Calculated properties

With r²SCAN+rVV10, we obtain for FeGe2F6 (P-1, No. 2) (-2% (001) biaxial strain) a net magnetization of 0.44 μ_B/atom.

Calculations on tetragonal perovskite potassium manganese fluoride (I4/mcm, No. 140) (-1.5% [001] uniaxial strain) with PBEsol+U (remark: not the ground state) yield a net magnetization of 1.00 μ_B/atom.

Calculations on Na2VS2F (C2/m) (at 16 GPa) with GGA-PBEsol yield a net magnetization of 0.00 μ_B/atom.

Calculations on Rb2NaSmCl6 (Fm-3m) (on the lattice of Cs2NaSmCl6) with SCAN+rVV10 yield a net magnetization of 0.50 μ_B/atom.

Calculations on LaMnAl6 (P4/mmm) (spins ferromagnetic) with DFT-LDA yield a net magnetization of 0.25 μ_B/atom.

With mBEEF, we obtain for CrWCo10 (Cm, No. 8) (remark: doubtful) a net magnetization of 1.04 μ_B/atom.

Calculations on EuOI (P4/nmm) with rev-vdW-DF2 yield a net magnetization of 2.00 μ_B/atom.

With r²SCAN, we obtain for SrCaCoMoO6 (P42/m) a net magnetization of 0.30 μ_B/atom.

Calculations on Fe3SnGe (R-3m, No. 166) (all spins aligned parallel) with PBEsol+SOC yield a net magnetization of 1.14 μ_B/atom.

With DFT-LDA, we obtain for NaFe2BiO6 (R3, No. 146) (ferromagnetic) a net magnetization of 0.66 μ_B/atom.

Calculations on CoAgAl6 (R3m, No. 160) with GGA-PBEsol yield a net magnetization of 0.10 μ_B/atom.

Calculations on Na2AlVO4 (P2/m) with r²SCAN (remark: not the ground state) yield a net magnetization of 0.00 μ_B/atom.

Calculations on VHf3S4Te4 (P3m1, No. 156) with TPSS yield a net magnetization of 0.10 μ_B/atom.

With WC, we obtain for Sr2LaMn2O7 (I4mm, No. 107) (ferromagnetic) a net magnetization of 0.58 μ_B/atom.

Calculations on Nb2Co7 (C2/m, No. 12) with PBEsol+SOC yield a net magnetization of 0.61 μ_B/atom.

With r²SCAN, we obtain for MnFe2Ni5 (Cmmm) a net magnetization of 1.63 μ_B/atom.